a-Ga-Zn-O (cation ratio Ga:Zn = 1:1), 16 non-hydroxyl O atoms (those within 4 Å of the defect) at an O vacancy holding two H (charge +2; as one H on metal and a hydroxyl; the missing O was bonded to 2 Ga and 1 Zn; nearest metals Ga at 1.9 Å, Ga at 1.9 Å, Ga at 3.5 Å, Zn at 3.8 Å and Ga at 3.8 Å) by r2SCAN meta-GGA (remark: not checked against measurements; a learned potential made the glass; includes a lasting rearrangement of the glass; without the cell's charged background, about 0.2 eV higher per unit of positive charge) → site-averaged initial-state O 1s CLBE shift relative to the same sites without the defect 0.16 eV
amorphous In-Ga-Zn-O (In:Ga:Zn = 1:4:1), 19 O atoms (those within 4 Å of the defect) at an O vacancy holding two H (charge 0; as two H on metals; the missing O was bonded to 3 Ga and 1 Zn; nearest metals Ga at 1.7 Å, Ga at 2.0 Å, Ga at 2.4 Å, Zn at 2.7 Å and Ga at 3.5 Å) by r2SCAN meta-GGA (remark: not checked against measurements; a learned potential made the glass) → site-averaged initial-state O 1s CLBE shift relative to the same sites without the defect 0.01 eV
amorphous In-Ga oxide (In:Ga = 1:2), 13 O atoms (those within 4 Å of the defect) at interstitial H (charge -1; as H on metal; nearest metals In at 1.8 Å, In at 1.9 Å, Ga at 2.6 Å, Ga at 3.0 Å and Ga at 3.1 Å) by r2SCAN meta-GGA (remark: not checked against measurements; a learned potential made the glass; usually not the lowest form at this charge; includes a lasting rearrangement of the glass; without the cell's charged background, about 0.2 eV higher per unit of positive charge) → site-averaged initial-state O 1s CLBE shift relative to the same sites without the defect -0.18 eV
a-In-Zn-O (cation ratio In:Zn = 1:3), 12 non-hydroxyl O atoms (those within 4 Å of the defect) at interstitial H (charge -1; as a hydroxyl; nearest metals Zn at 2.3 Å, Zn at 2.5 Å, Zn at 2.7 Å, In at 2.7 Å and In at 2.7 Å) by r2SCAN meta-GGA (remark: not checked against measurements; a learned potential made the glass; it may ionize in a larger cell; metals trap two of the electrons, and in HSE06 such forms are almost never as stable as charge +1; without the cell's charged background, about 0.2 eV higher per unit of positive charge) → site-averaged initial-state O 1s CLBE shift relative to the same sites without the defect -0.25 eV
amorphous In-Ga-Zn oxide (In:Ga:Zn = 1:1:4), 8 non-hydroxyl O atoms (those within 4 Å of the defect) at interstitial H (charge -1; as a hydroxyl; nearest metals Zn at 2.5 Å, Zn at 2.7 Å, Zn at 2.8 Å, Zn at 2.8 Å and Ga at 3.0 Å) by r2SCAN meta-GGA (remark: not checked against measurements; a learned potential made the glass; metals trap two of the electrons, and in HSE06 such forms are almost never as stable as charge +1; without the cell's charged background, about 0.2 eV higher per unit of positive charge) → site-averaged initial-state O 1s CLBE shift relative to the same sites without the defect 0.01 eV
a-Ga-Zn-O (cation ratio Ga:Zn = 1:2), 10 O atoms (those within 4 Å of the defect) at interstitial H (charge -1; as H on metal; nearest metals Ga at 1.7 Å, Zn at 1.7 Å, Ga at 2.6 Å, Zn at 2.9 Å and Zn at 3.3 Å) by r2SCAN meta-GGA (remark: not checked against measurements; a learned potential made the glass; usually not the lowest form at this charge; without the cell's charged background, about 0.2 eV higher per unit of positive charge) → site-averaged initial-state O 1s CLBE shift relative to the same sites without the defect 0.13 eV
amorphous In-Ga-Zn-O (In:Ga:Zn = 1:3:2), 12 O atoms (those within 4 Å of the defect) at interstitial H (charge -1; as H on metal; nearest metals Ga at 1.8 Å, In at 1.9 Å, Ga at 3.1 Å, Ga at 3.3 Å and Ga at 3.3 Å) by r2SCAN meta-GGA (remark: not checked against measurements; a learned potential made the glass; usually not the lowest form at this charge; includes a lasting rearrangement of the glass; without the cell's charged background, about 0.2 eV higher per unit of positive charge) → site-averaged initial-state O 1s CLBE shift relative to the same sites without the defect -0.06 eV
a-In-Zn-O (cation ratio In:Zn = 1:1), 17 O atoms (those within 4 Å of the defect) at an O vacancy holding two H (charge 0; as two H on metals; the missing O was bonded to 3 In; nearest metals In at 1.9 Å, In at 2.3 Å, In at 2.4 Å, Zn at 3.2 Å and Zn at 3.3 Å) by r2SCAN meta-GGA (remark: not checked against measurements; a learned potential made the glass; includes a lasting rearrangement of the glass) → site-averaged initial-state O 1s CLBE shift relative to the same sites without the defect -0.16 eV